First-principles data

With r²SCAN+rVV10, we obtain for the P21/c monoclinic phase of HfO₂ with Be dopants at 3.12% of cation sites and charge-neutralizing O vacancies at 1.56% of sites (stress-free, one quasi-random Hf31BeO63 cell) an effective coordination number of Be of 3.0, a mean bond length of Be of 1.574 Å, an effective coordination number of Hf of 6.6, a mean bond length of Hf of 2.122 Å, an effective coordination number of O of 3.3 and a mean bond length of O of 2.095 Å.

With r²SCAN+rVV10, we obtain for the P21/c monoclinic phase of HfO₂ with Be dopants at 6.25% of cation sites and charge-neutralizing O vacancies at 3.12% of sites (stress-free, one quasi-random Hf30Be2O62 cell) an effective coordination number of Be of 3.0, a mean bond length of Be of 1.561 Å, an effective coordination number of Hf of 6.6, a mean bond length of Hf of 2.119 Å, an effective coordination number of O of 3.1 and a mean bond length of O of 2.067 Å.

With r²SCAN+rVV10, we obtain for the P21/c monoclinic phase of ZrO₂ with Be dopants at 3.12% of cation sites and charge-neutralizing O vacancies at 1.56% of sites (clamped to the polar phase's (001) plane at +2% biaxial strain, in its own lowest orientation, one quasi-random Zr31BeO63 cell) an effective coordination number of Be of 3.0, a mean bond length of Be of 1.572 Å, an effective coordination number of Zr of 6.6, a mean bond length of Zr of 2.138 Å, an effective coordination number of O of 3.3 and a mean bond length of O of 2.111 Å.

Calculations on beryllium-doped tetragonal Hf₀.₅Zr₀.₅O₂ (space group P42/nmc) with Be on 3.12% of its cation sites and compensating vacancies on 1.56% of its O sites (clamped to the polar phase's (001) plane at +2% biaxial strain, in its own lowest orientation, one quasi-random Zr16Hf15BeO63 cell) with r²SCAN+rVV10 (remark: the tetragonal cell is distorted, and is tetragonal only on average) yield an effective coordination number of Be of 3.8, a mean bond length of Be of 1.659 Å, an effective coordination number of Hf of 6.1, a mean bond length of Hf of 2.120 Å, an effective coordination number of Zr of 6.1 and a mean bond length of Zr of 2.136 Å.